Computed values

HSE06 on r²SCAN+rVV10 geometries run on antipolar Pbca polymorph of ZrO2 containing 3.12% gadolinium in its cation sublattice and 1.56% fluorine in its anion sublattice, zero stress, one Zr31GdO63F special quasirandom structure (SQS) (remark: not checked against measurements) finished: E − E_Pca2_1 = -6.0 meV per formula unit
DFT-LDA run on tetragonal (P42/nmc) ZrO2 with Si on 3.12% of the cation sites, stress-free, one quasi-random Zr31SiO64 cell (remark: the same calculation in r2SCAN+rVV10 missed its lab check) finished: E − E_Pca2_1 = -31.9 meV per formula unit